Computed values

Q: What does vdW-DF3-opt1 give for the (100) surface of NbNiGe (Pnma) (12.5 Å film)?
A: The DOS near E<sub>F</sub> (about ±0.2 eV) is 0.868 states/eV per atom.

Task: estimate the optB86b-vdW+SOC result for SrCrNiP2 (I-4m2).
Answer: DOS near E<sub>F</sub> (about ±0.2 eV) 0.618 states/eV per atom

Q: What does DFT (r2SCAN) give for the (110) surface of niobium monoxide (Pm-3m, no. 221) (thickness t = 3.9 Å)?
A: The DOS near E<sub>F</sub> (about ±0.2 eV) is 0.780 states/eV per atom.

Q: What does DFT (r2SCAN) give for the (010) surface of aluminum vanadium oxide (Al<sub>2</sub>VO<sub>5</sub>) (Cmcm, no. 63) (thickness t = 9.3 Å)?
A: The DOS near E<sub>F</sub> (about ±0.2 eV) is 0.164 states/eV per atom, the near-E<sub>F</sub> spin polarization is 100 % and the maximum atom-resolved spin moment is 1.232 Bohr magnetons.

Q: What does DFT (PBEsol) give for the (101) surface of W-Ru-Al compound WRu<sub>3</sub>Al<sub>2</sub> (P4/mmm, no. 123) (thickness t = 11.4 Å)?
A: The DOS near E<sub>F</sub> (about ±0.2 eV) is 0.645 states/eV per atom.

Q: What does DFT (r2SCAN) give for the (11-20) surface of La-Au-Sn compound LaAuSn (P6<sub>3</sub>mc, no. 186) (thickness t = 7.1 Å)?
A: The DOS near E<sub>F</sub> (about ±0.2 eV) is 0.694 states/eV per atom.

Q: What does DFT (r2SCAN) give for the (100) surface of Y-Rh-Ga compound YRh<sub>2</sub>Ga<sub>2</sub> (P4/nmm, no. 129) (thickness t = 4.2 Å) (remark: doubtful)?
A: The DOS near E<sub>F</sub> (about ±0.2 eV) is 0.576 states/eV per atom.

Task: estimate the hybrid DFT (HSE06) result for a thin (001)-oriented layer of lutetium orthovanadate (thickness ≈ 8 Å, indices referred to the ordered cell, Se substituted for the outermost O).
Answer: DOS near E<sub>F</sub> (about ±0.2 eV) 0.100 states/eV per atom, near-E<sub>F</sub> spin polarization 39.57 % and maximum atom-resolved spin moment 0.847 Bohr magnetons

Q: What does TASK give for FeB-type zirconium monogermanide?
A: The DOS near E<sub>F</sub> (about ±0.2 eV) is 0.207 states/eV per atom.

Task: estimate the hybrid DFT (HSE06) result for a thin (10-10)-oriented layer of hafnium silver antimonide (Hf<sub>6</sub>AgSb<sub>2</sub>) (thickness ≈ 13 Å, indices referred to the ordered cell, Ti substituted for the outermost Hf).
Answer: DOS near E<sub>F</sub> (about ±0.2 eV) 0.447 states/eV per atom, near-E<sub>F</sub> spin polarization -1.40 % and maximum atom-resolved spin moment 1.643 Bohr magnetons

Q: What does SCAN+rVV10 give for titanium indium nitride (Ti<sub>3</sub>InN) (C2/m, no. 12)?
A: The DOS near E<sub>F</sub> (about ±0.2 eV) is 0.626 states/eV per atom.

Task: estimate the hybrid DFT (HSE06) result for the (100) surface of Y-Cu-Ga compound YCu<sub>2</sub>Ga<sub>2</sub> (P4/nmm, no. 129) (thickness t = 4.0 Å).
Answer: DOS near E<sub>F</sub> (about ±0.2 eV) 0.566 states/eV per atom

Task: estimate the DFT (PBEsol) result for L12 Ni3Sn (Pm-3m).
Answer: DOS near E<sub>F</sub> (about ±0.2 eV) 0.700 states/eV per atom and ⟨v<sub>F</sub>⟩ 1.506 10⁵ m/s

Task: estimate the DFT (LDA) result for the (100) surface of Pd-Au-Ag compound Pd<sub>5</sub>Au<sub>4</sub>Ag<sub>2</sub> (P-1, no. 2) (thickness t = 9.5 Å).
Answer: DOS near E<sub>F</sub> (about ±0.2 eV) 0.583 states/eV per atom

Q: What does DFT (r2SCAN) give for the (001) surface of strontium nickel germanide (SrNiGe<sub>2</sub>) (Cmcm, no. 63) (thickness t = 6.3 Å)?
A: The DOS near E<sub>F</sub> (about ±0.2 eV) is 0.601 states/eV per atom.

Task: estimate the DFT (r2SCAN) result for the (110) surface of platinum antimonide (Pt<sub>3</sub>Sb<sub>2</sub>) (Ibam, no. 72) (thickness t = 16.7 Å).
Answer: DOS near E<sub>F</sub> (about ±0.2 eV) 0.367 states/eV per atom

Task: estimate the hybrid DFT (HSE06) result for the (010) surface of Fe-Pt-Ni compound Fe<sub>2</sub>PtNi<sub>4</sub> (Cm, no. 8) (thickness t = 3.9 Å).
Answer: DOS near E<sub>F</sub> (about ±0.2 eV) 0.254 states/eV per atom, near-E<sub>F</sub> spin polarization 12.50 % and maximum atom-resolved spin moment 3.505 Bohr magnetons

Q: What does DFT (LDA) give for the (101) surface of Ti-Co-Bi compound Ti<sub>4</sub>CoBi<sub>2</sub> (I4/mcm, no. 140) (thickness t = 8.7 Å)?
A: The DOS near E<sub>F</sub> (about ±0.2 eV) is 1.256 states/eV per atom.

Q: What does MS-B86bl give for the Cr-Ir-Rh compound CrIr<sub>2</sub>Rh (Ama2, no. 40)?
A: The DOS near E<sub>F</sub> (about ±0.2 eV) is 0.782 states/eV per atom, the near-E<sub>F</sub> spin polarization is 39.39 % and the maximum atom-resolved spin moment is 1.699 Bohr magnetons.

Q: What does DFT (r2SCAN) give for the (11-20) surface of vanadium cobalt silicide (VCoSi) (P6<sub>3</sub>mc, no. 186) (thickness t = 5.8 Å)?
A: The DOS near E<sub>F</sub> (about ±0.2 eV) is 1.271 states/eV per atom.

Task: estimate the DFT (PBEsol) result for the (11-20) surface of Ru-Co-Ni compound Ru<sub>2</sub>CoNi (P-6m2, no. 187) (thickness t = 7.8 Å).
Answer: DOS near E<sub>F</sub> (about ±0.2 eV) 1.469 states/eV per atom, near-E<sub>F</sub> spin polarization -2.30 % and maximum atom-resolved spin moment 1.639 Bohr magnetons

Q: What does hybrid DFT (HSE06) give for the (10-10) surface of Mg-Rh-Cu compound Mg<sub>3</sub>RhCu<sub>2</sub> (P-3m1, no. 164) (thickness t = 7.6 Å)?
A: The DOS near E<sub>F</sub> (about ±0.2 eV) is 0.299 states/eV per atom.

Task: estimate the DFT (r2SCAN) result for the (11-20) surface of BaMoSbO<sub>6</sub> (P312, no. 149) (thickness t = 5.4 Å) (remark: doubtful).
Answer: DOS near E<sub>F</sub> (about ±0.2 eV) 0.077 states/eV per atom

Q: What does optPBE-vdW give for the (0001) surface of cobalt (P6/mmm, no. 191) (thickness t = 8.8 Å)?
A: The DOS near E<sub>F</sub> (about ±0.2 eV) is 1.164 states/eV per atom, the near-E<sub>F</sub> spin polarization is -74.14 % and the maximum atom-resolved spin moment is 1.726 Bohr magnetons.

Q: What does hybrid DFT (HSE06) give for the (110) surface of Co4PtNi8 (C2/m) (9.6 Å film)?
A: The DOS near E<sub>F</sub> (about ±0.2 eV) is 0.204 states/eV per atom, the near-E<sub>F</sub> spin polarization is 7.43 % and the maximum atom-resolved spin moment is 2.304 Bohr magnetons.

Q: What does DFT (r2SCAN) give for the (10-10) surface of Nb-W-Mo compound Nb<sub>2</sub>W<sub>4</sub>Mo<sub>3</sub> (P-3m1, no. 164) (thickness t = 7.8 Å)?
A: The DOS near E<sub>F</sub> (about ±0.2 eV) is 0.767 states/eV per atom.

Task: estimate the HSE03 result for the (100) surface of SrAgZnSi2 (I-4m2) (8.5 Å film).
Answer: DOS near E<sub>F</sub> (about ±0.2 eV) 0.316 states/eV per atom

Q: What does r2SCAN+SOC give for the (110) surface of Y3PdZn2 (P4/mmm) (9.9 Å film)?
A: The DOS near E<sub>F</sub> (about ±0.2 eV) is 0.796 states/eV per atom.

Task: estimate the HSE12 result for the (001) surface of barium iridium germanide (BaIr<sub>4</sub>Ge<sub>6</sub>) (I-42m, no. 121) (thickness t = 4.5 Å).
Answer: DOS near E<sub>F</sub> (about ±0.2 eV) 0.336 states/eV per atom

Task: estimate the OFR2 result for Sn2HgBi2 (P-1).
Answer: DOS near E<sub>F</sub> (about ±0.2 eV) 0.473 states/eV per atom

Q: What does hybrid DFT (HSE06) give for the (11-20) surface of β-ditantalum nitride (thickness t = 7.9 Å)?
A: The DOS near E<sub>F</sub> (about ±0.2 eV) is 0.382 states/eV per atom.

Task: estimate the WC result for the (100) surface of Gd-Au-Sn compound Gd<sub>2</sub>Au<sub>2</sub>Sn (P4/mbm, no. 127) (thickness t = 3.9 Å) (remark: doubtful).
Answer: DOS near E<sub>F</sub> (about ±0.2 eV) 1.240 states/eV per atom